Computed values

[HISS+SOC] BaTa2O6 [C2/m], (010) surface, 7.8 Å film: E_vac − E_CBM = 1.80 eV